With r2SCAN, we obtain for TiPtAl (0001) [#194] an E_vac − EF of 3.6 eV.

With r2SCAN, we obtain for orthorhombic MoRuP (1 0 0) an E_vac − EF of 4.8 eV.

Calculations on BaCu4S4 (11-21) [#164] with r2SCAN yield an E_vac − EF of 3.3 eV.

With r2SCAN, we obtain for MgCu2Ge2 (1 0 3) [#139] an E_vac − EF of 4.7 eV.

With r2SCAN+rVV10, we obtain for TaMo2 (1 1 0) [#139] an E_vac − EF of 4.7 eV.

Calculations on Ti3W (2 0 -3) [#11] with r2SCAN yield an E_vac − EF of 3.4 eV.

Calculations on YbPd3B (1 1 0) [#221] with r2SCAN+rVV10 yield an E_vac − EF of 3.9 eV.

Calculations on LaPt2Si2 (1 0 0) [#129] with r2SCAN+rVV10 yield an E_vac − EF of 4.0 eV.